{"formula": "MgZrO3", "sg": "R3c", "xc": "HSE", "theoretical Eg^dir [eV]": 6.47, "theoretical band gap with SOC [eV]": 6.45}
{"formula": "BaAuGa", "sg": "P63/mmc", "case": "(10-13)-oriented surface", "xc": "LDA", "work function Φ [eV]": 2.45}
{"formula": "ScGeTe3", "sg": "R-3", "xc": "r2SCAN+rVV10", "mean atomic volume [Å³ per atom]": 31.1}
{"formula": "PrEu2", "sg": "I4/mmm", "case": "(001)-oriented surface", "xc": "RPBE", "RPBE ΔE_ads(*H) [eV]": -0.59}